First-principles data

Bi4B6O15 (C2/c) / r²SCAN / shear modulus of elasticity: 66 GPa / Young's modulus E: 170 GPa
Hf6CN2 (P42/mnm) / r²SCAN / shear modulus of elasticity: 99 GPa / Young's modulus E: 254 GPa
Cu2ZnGeTe4 (I-42m) / r²SCAN / shear modulus of elasticity: 26 GPa / Young's modulus E: 68 GPa
B20 NiSi (P213) / GGA-PBEsol / shear modulus of elasticity: 46 GPa / Young's modulus E: 128 GPa [experiment: NiSi (Pnma): Young's modulus 132 GPa (average in polycrystalline thin film)]
ScPd₅Se (P4/mmm) / r²SCAN / shear modulus of elasticity: 48 GPa / Young's modulus E: 129 GPa
PdSi₇O₁₆ (C2) / r²SCAN / shear modulus of elasticity: 32 GPa / Young's modulus E: 75 GPa
TaPtTe₅ (Cmcm) / r²SCAN+rVV10 / shear modulus of elasticity: 19 GPa / Young's modulus E: 49 GPa
Pt₄Si (P4/nmm) / r²SCAN / shear modulus of elasticity: 72 GPa / Young's modulus E: 198 GPa
Mg₃ZnTe₄ (Pmn2₁) / r²SCAN+rVV10 / shear modulus of elasticity: 15 GPa / Young's modulus E: 39 GPa
ZnAlAsSe (Pmn2₁) / r²SCAN+rVV10 / shear modulus of elasticity: 37 GPa / Young's modulus E: 94 GPa
LaY₁₅Au₁₆ (Fm-3m) / r²SCAN / shear modulus of elasticity: 33 GPa / Young's modulus E: 89 GPa
LaMg3Ag2 (P6/mmm) / r²SCAN+rVV10 / shear modulus of elasticity: 24 GPa / Young's modulus E: 62 GPa
Ba₂BiInO₆ (Fm-3m) / r²SCAN / shear modulus of elasticity: 80 GPa / Young's modulus E: 200 GPa
Y₂ZrO₅ (P2₁/c) / r²SCAN / shear modulus of elasticity: 78 GPa / Young's modulus E: 201 GPa
BaMn₂O₄ (P2₁/m) / r²SCAN / shear modulus of elasticity: 40 GPa / Young's modulus E: 105 GPa
KAg2In3 (P6/mmm) / r²SCAN / shear modulus of elasticity: 22 GPa / Young's modulus E: 56 GPa